Compound; Case; Method; Remark; Initial-state O 1s binding-energy shift (relative to its element's mean in the defect-free film) [eV]; Initial-state O 1s binding-energy shift (relative to the same atom without the defect) [eV]
amorphous Ga-Zn mixed oxide with a molar Ga-to-Zn ratio of 1:1; "O atom (bonded to 2 Ga and 1 Zn; 2.62 Å from the defect) at interstitial H (charge -1; as H on metal; nearest metals Ga at 1.5 Å, Zn at 2.8 Å, Zn at 2.9 Å, Ga at 3.1 Å and Ga at 3.2 Å)"; DFT (r2SCAN); "not checked against measurements; a learned potential made the glass; usually not the lowest form at this charge; without the cell's charged background, about 0.2 eV higher per unit of positive charge; with the core hole its sign may differ"; 0.04; -0.07
amorphous oxide with a metal composition of In:Ga:Zn = 2:1:1; "O atom (of a hydroxyl; neighbours Ga at 1.91 Å (which has 4 O), Zn at 2.00 Å (4 O), In at 2.47 Å (7 O); H at 0.981 Å; 0.98 Å from the defect) at interstitial H (charge -1; as a hydroxyl; nearest metals Ga at 2.2 Å, Zn at 2.3 Å, In at 2.4 Å, In at 3.0 Å and In at 3.0 Å)"; DFT (r2SCAN); "not checked against measurements; a learned potential made the glass; it may ionize in a larger cell; metals trap two of the electrons, and in HSE06 such forms are almost never as stable as charge +1; without the cell's charged background, about 0.2 eV higher per unit of positive charge; with the core hole its sign may differ"; 0.77; 0.38